First-principles data

Calculations on the reaction N-H* + N-ZnEt* → (N)2Zn* + C2H6 (later ligand exchange; following N-H* + ZnEt2 → N-ZnEt* + C2H6; the grafted Zn is bonded to one N and one NH2 of the surface) on β-Si3N4(0001) with 6.0 NH2 and 6.0 NH per nm² (1.50 nm² cell) with r²SCAN+rVV10 (remark: may be largely strain) yield a ΔZPE of the reaction to the separated products of -0.03 eV.